crystal; case; method; remark; result
(0001)-oriented wurtzite-phase ZnO, surface-hydroxylated to 5.6 bridging OH groups/nm²; "surface O atom (bonded to H and 2 Zn; donating an H bond to O; 0.2 Å above the adsorbate-free surface's top heavy atom; one of 2 alike) beside the adsorbed product of the step O-InMe(dmp)* + H2O → O-In(OH)(dmp)* + CH4 (earlier: InMe2(dmp) binds at O-H and loses Me as CH4; dmp = 3-dimethylaminopropyl), θ = 0.92 nm⁻²"; r2SCAN ΔSCF on r2SCAN+rVV10 geometries; "its lab check passed, but had no case like this; the slab has an unscreened polarization field; the slab's own field lowers the top's lines by roughly 0.2 eV against the substrate's; the product may have lower forms"; "BE(O 1s) relative to E_vac of the surface prior to adsorption (single-line experimental calibration) 534.02 eV; O 1s binding energy shift relative to the substrate peak 0.74 eV; ΔBE_initial(O 1s) vs. substrate peak -0.16 eV"
hydroxylated alpha-phase Al₂O₃ (0001) with 15.3 × 10¹⁴ bridging OH groups per cm²; "surface O atom (bonded to 2 Al, and to V of the adsorbate; accepting an H bond from O; 0.1 Å above the adsorbate-free surface's top heavy atom) beside the adsorbed product of the step O-H* + VO(OiPr)3 → O-VO(OiPr)2* + iPrOH, θ = 0.73 nm⁻²"; HSE06 ΔSCF on r2SCAN+rVV10 geometries; "its lab check passed, but had no case like this; the product may have lower forms"; "BE(O 1s) relative to E_vac of the surface prior to adsorption (single-line experimental calibration) 534.80 eV; O 1s binding energy shift relative to the substrate peak 0.64 eV"
amorphous SiO₂ with surface densities of 2.1 OSi(CH3)3 and 2.1 OH per nm²; "surface O atom (bonded to Si; accepting an H bond from O; 3.5 Å below the adsorbate-free surface's top heavy atom) beside reacted 1,3-dimethylimidazol-2-ylidene (turned into C5H9N2 (with H from the slab, with no bond to the surface)), θ = 0.69 nm⁻²"; HSE06 ΔSCF on r2SCAN+rVV10 geometries; "its lab check passed, but had no case like this; one small patch, and a learned potential made the glass; the surface is metastable, as it has a lower form; other products may be lower"; "BE(O 1s) relative to E_vac of the surface prior to adsorption (single-line experimental calibration) 534.66 eV; O 1s binding energy shift relative to the substrate peak -2.88 eV"
pristine monoclinic ZrO₂(1̄11); O atom (bonded to C and Si, and to Zr of the surface) of intact adsorbed SiMe3(OMe), θ = 0.75 nm⁻²; PBEsol ΔSCF on r2SCAN+rVV10 geometries; "its lab check passed, but had no case like this; at best metastable, as a reacted form is lower"; "BE(O 1s) relative to E_vac of the surface prior to adsorption (single-line experimental calibration) 538.15 eV; O 1s binding energy shift relative to the substrate peak 2.81 eV"
bare (101) surface of anatase TiO₂; "surface O atom (bonded to 2 Ti, and to Hf of the adsorbate; level with the adsorbate-free surface's top heavy atom; one of 3 alike) beside the adsorbed product of the step Hf(NMe2)3* → Hf(NMe2)2* + NMe2* (earlier: Hf(NMe2)4 dissociates at its bond to NMe2), θ = 0.86 nm⁻²"; HSE06 ΔSCF on r2SCAN+rVV10 geometries; "its lab check passed, but had no case like this; the product may have lower forms"; "BE(O 1s) relative to E_vac of the surface prior to adsorption (single-line experimental calibration) 535.65 eV; O 1s binding energy shift relative to the substrate peak 0.00 eV"
amorphous Ta₂O₅ surface with OH at an areal density of 4.7 nm⁻²; "surface O atom (bonded to 2 Ta, and to Al of the adsorbate; 1.7 Å below the adsorbate-free surface's top heavy atom) beside the adsorbed product of the step O-H* + AlMe2(OiPr) → O-AlMe(OiPr)* + CH4, θ = 0.79 nm⁻²"; HSE06 ΔSCF on r2SCAN+rVV10 geometries; "its lab check passed, but had no case like this; one small patch, and a learned potential made the glass; the surface is metastable, as it has a lower form; the product may have lower forms"; "BE(O 1s) relative to E_vac of the surface prior to adsorption (single-line experimental calibration) 535.44 eV; O 1s binding energy shift relative to the substrate peak 0.13 eV"
Si(111) slab with every first-layer Si terminated by a single OH; "surface O atom (bonded to H and Si, and to Zr of the adsorbate; 0.1 Å below the adsorbate-free surface's top heavy atom; one of 2 alike) beside reacted ZrCl4 (split into Cl3Zr (on O) and Cl (with no bond to the surface)), θ = 0.87 nm⁻²"; PBEsol ΔSCF on r2SCAN+rVV10 geometries; "its lab check passed, but had no case like this; an idealized termination; other products may be lower"; BE(O 1s) relative to E_vac of the surface prior to adsorption (single-line experimental calibration) 537.24 eV
non-crystalline HfO₂ carrying 6.7 fluorine atoms per nm² of surface; "surface O atom (bonded to H and 3 Hf; 3.5 Å below the adsorbate-free surface's top heavy atom) beside reacted HCOOH (split into CHO2 (on Hf) and H (on O)), θ = 0.84 nm⁻²"; HSE06 ΔSCF on r2SCAN+rVV10 geometries; "its lab check passed, but had no case like this; one small patch, and a learned potential made the glass; the surface is metastable, as it has a lower form; other products may be lower"; "BE(O 1s) relative to E_vac of the surface prior to adsorption (single-line experimental calibration) 537.94 eV; O 1s binding energy shift relative to the substrate peak 2.31 eV"
clean Ir(111) surface; O atom (bonded to C and Ti) of intact adsorbed Ti(OMe)4, θ = 0.98 nm⁻²; RPBE ΔSCF on r2SCAN+rVV10 geometries; its lab check passed, but had no case like this; BE(O 1s) relative to the Fermi edge with single-line experimental calibration 530.87 eV
θ-TaN(0001), with a full layer of NH in the places of the next N; "O atom (in ClMoO2; bonded to Mo; accepting 2 H bonds from N; one of 2 alike) of the adsorbed product of the step N-H* + MoO2Cl2 → N-MoO2Cl* + HCl, coverage 1.12 per nm²"; RPBE ΔSCF on r2SCAN+rVV10 geometries; "its lab check passed, but had no case like this; an idealized termination; the program warned about the relaxation's electronic state; the slab is probably too thin, so it may be 0.4 eV off; the product may have lower forms"; BE(O 1s) relative to the Fermi edge with single-line experimental calibration 529.87 eV
amorphous InGaZnO₄ surface with OH at an areal density of 6.9 nm⁻²; "surface O atom (bonded to Zn and Ga, and to Sn of the adsorbate; 0.5 Å below the adsorbate-free surface's top heavy atom) beside the adsorbed product of the step O-SnMe(NMe2)2* + H2O → O-SnMe(NMe2)(OH)* + HNMe2 (earlier: SnMe(NMe2)3 binds at O-H and loses NMe2 as HNMe2), θ = 0.86 nm⁻²"; HSE06 ΔSCF on r2SCAN+rVV10 geometries; "its lab check passed, but had no case like this; one small patch, and a learned potential made the glass; the surface is metastable, as it has a lower form; the product may have lower forms"; "BE(O 1s) relative to E_vac of the surface prior to adsorption (single-line experimental calibration) 534.95 eV; O 1s binding energy shift relative to the substrate peak 0.42 eV"
pristine MgO(100); "O atom (bonded to C, and to Mg of the surface; one of 2 alike) of intact adsorbed CoCp(CO)2, θ = 0.71 nm⁻²"; HSE06 ΔSCF on r2SCAN+rVV10 geometries; "its lab check passed, but had no case like this; less sure, as electrons probably drifted into a level that the hole pulls down"; "BE(O 1s) relative to E_vac of the surface prior to adsorption (single-line experimental calibration) 538.76 eV; O 1s binding energy shift relative to the substrate peak 5.06 eV"
bare β-Ga2O3(010); "surface O atom (bonded to 2 Ga, and to Si of the adsorbate; 0.2 Å below the adsorbate-free surface's top heavy atom; one of 2 alike) beside reacted SiH3(NiPr2) (split into C6H16NSi (on Ga and O) and H (on Ga)), coverage 0.73 per nm²"; r2SCAN ΔSCF on r2SCAN+rVV10 geometries; "its lab check passed, but had no case like this; the surface is metastable, as it has a lower form; other products may be lower"; "BE(O 1s) relative to E_vac of the surface prior to adsorption (single-line experimental calibration) 537.46 eV; O 1s binding energy shift relative to the substrate peak 1.12 eV; ΔBE_initial(O 1s) vs. substrate peak 0.84 eV; O 1s final-state shift vs. the substrate line 0.28 eV"
TiN(111) with a complete NH monolayer at the would-be N positions; "O atom (bonded to C, and to Ti of the surface; accepting an H bond from O) of intact adsorbed hexafluoroacetylacetone (enol), θ = 1.08 nm⁻²"; RPBE ΔSCF on r2SCAN+rVV10 geometries; "its lab check passed, but had no case like this; an idealized termination; a bond of the surface opens"; BE(O 1s) relative to the Fermi edge with single-line experimental calibration 531.51 eV
clean (0001) surface of hexagonal La₂O₃; O atom (bonded to H and C, and to La of the surface) of intact adsorbed acetic acid, θ = 0.83 nm⁻²; PBEsol ΔSCF on r2SCAN+rVV10 geometries; "its lab check passed, but had no case like this; at best metastable, as a reacted form is lower; a little less sure, as it converged slowly"; BE(O 1s) relative to E_vac of the surface prior to adsorption (single-line experimental calibration) 536.99 eV
OH/H-terminated AlN(101̄0) (one OH on each top-layer Al, one H on each top-layer N); "surface O atom (bonded to 2 H and Al; donating 2 H bonds to O; level with the adsorbate-free surface's top heavy atom) beside reacted WF6 (turned into F6OW (with O from the slab, on Al)), θ = 1.08 nm⁻²"; PBEsol ΔSCF on r2SCAN+rVV10 geometries; "its lab check passed, but had no case like this; the surface is metastable, as it has a lower form; other products may be lower"; BE(O 1s) relative to E_vac of the surface prior to adsorption (single-line experimental calibration) 538.76 eV
clean Cu(100) surface; O atom (bonded to Mo, and to Cu of the surface) of intact adsorbed MoO2Cl2, θ = 0.99 nm⁻²; RPBE ΔSCF on r2SCAN+rVV10 geometries; "its lab check passed, but had no case like this; at best metastable, as a reacted form is lower"; BE(O 1s) relative to the Fermi edge with single-line experimental calibration 530.39 eV
pristine (010) facet of Pnma NiSi (smallest lattice constant b); O atom (bonded to C and Al, and to Si of the surface) of intact adsorbed AlMe2(OiPr), θ = 0.44 nm⁻²; RPBE ΔSCF on r2SCAN+rVV10 geometries; "its lab check passed, but had no case like this; the thin slab distorts; the surface is metastable, as it has a lower form; at best metastable, as a reacted form is lower"; BE(O 1s) relative to the Fermi edge with single-line experimental calibration 532.53 eV
Mo(110)/a-SiO₂/Mo(110) stack with 1.8 extra O atoms per nm²; "O atom (bonded to 1 Si at 1.57 Å and 1 La at 2.24 Å with an angle of 120°; bonded to the added La; 3.5 Å into the amorphous SiO2 from the electrode's outer plane) at La on Si's site (3.9 Å into the amorphous SiO2 from the electrode's outer plane) in a stack"; LAK ΔSCF on r2SCAN geometries; "atoms' shifts narrowly missed their lab check; one small model of the interface; the stack has a lower, rebuilt form; includes a wider rearrangement of the stack; atoms move off their sites; the oxide's binding energies are probably too high"; O 1s CEBE (zero at EF, scale calibrated to one measured line) 529.68 eV
a-Si₂N₂O terminated by NH₂ (1.7 nm⁻²), OH (3.4 nm⁻²) and NH (3.4 nm⁻²); "O atom (bonded to C, and to Si of the surface; accepting an H bond from O) of intact adsorbed MeCHO, θ = 0.85 nm⁻²"; PBEsol ΔSCF on r2SCAN+rVV10 geometries; "its lab check passed, but had no case like this; one small patch, and a learned potential made the glass; the surface is metastable, as it has a lower form; at best metastable, as a reacted form is lower"; "BE(O 1s) relative to E_vac of the surface prior to adsorption (single-line experimental calibration) 537.05 eV; O 1s binding energy shift relative to the substrate peak 0.70 eV"
monoclinic HfO₂(001) film with TaC(001) top and bottom electrodes; "O atom (bonded to 3 Hf at 2.11 to 2.25 Å and 1 Ta at 2.23 Å; 3.8 Å from the defect's centre; 2.2 Å into the monoclinic HfO2(001) from the electrode's outer plane) at an O vacancy (2.1 Å into the monoclinic HfO2(001) from the electrode's outer plane) in a stack"; LAK ΔSCF on r2SCAN geometries; "atoms' shifts narrowly missed their lab check; one small model of the interface; the stack has a lower, rebuilt form; atoms move off their sites; the oxide's binding energies are probably too high"; O 1s CEBE (zero at EF, scale calibrated to one measured line) 531.16 eV
clean Co(0001) surface; O atom (bonded to H and S) of intact adsorbed MeSO3H, θ = 1.19 nm⁻²; RPBE ΔSCF on r2SCAN+rVV10 geometries; "its lab check passed, but had no case like this; at best metastable, as a reacted form is lower"; BE(O 1s) relative to the Fermi edge with single-line experimental calibration 533.09 eV
clean Ti(0001) surface; "O atom (in OH; bonded to H, and to 3 Ti of the surface) of the adsorbed product of the step H2O → OH* + H* (H2O dissociates at a bond to H), θ = 0.84 nm⁻²"; r2SCAN ΔSCF on r2SCAN+rVV10 geometries; "its lab check passed, but had no case like this; the product may have lower forms"; BE(O 1s) relative to the Fermi edge with single-line experimental calibration 532.83 eV
Y₂O₃(111) (bixbyite, clean surface); "surface O atom (bonded to H and 3 Y; 0.2 Å above the adsorbate-free surface's top heavy atom) beside reacted MeOH (split into CH3O (on Y) and H (on O)), θ = 0.52 nm⁻²"; HSE06 ΔSCF on r2SCAN+rVV10 geometries; "its lab check passed, but had no case like this; other products may be lower"; "BE(O 1s) relative to E_vac of the surface prior to adsorption (single-line experimental calibration) 536.46 eV; O 1s binding energy shift relative to the substrate peak 2.71 eV"